Calculated properties

tetragonal Rb$_2$GeBr$_2$I$_2$ (#139), -2% biaxial strain in the (001) plane / LAK / calculated lowest direct bandgap 1.422 eV
rhombohedral WMoTl$_2$BaO$_8$ (#160) / HSE06 / calculated lowest direct bandgap 5.121 eV
trigonal Zn$_2$CdTe$_3$ (#156) / B1WC / calculated lowest direct bandgap 1.772 eV
tetragonal ZnLiTlS$_2$ (#119) / HSE06 / calculated lowest direct bandgap 2.590 eV / harmonic mean of the directional hole effective masses 0.440 m₀
orthorhombic CS$_2$ (carbon disulphide) (#62) / DD-r2SCANH / calculated lowest direct bandgap 5.980 eV
Cd3Hg2S5 (Imm2), +1.5% biaxial strain in the (001) plane / HSE06 / calculated lowest direct bandgap 1.268 eV / strain-induced change in total energy 1.633 meV/atom / direction-averaged in-plane stress σ$_{ip}$ (positive for tension) 0.723 GPa
P4SeO7 (P-1), at 6 GPa / TASK / calculated lowest direct bandgap 3.713 eV
orthorhombic C$_2$N$_2$S (#61), +3% biaxial strain in the (100) plane, other dimensions held / rVV10 / calculated lowest direct bandgap 3.608 eV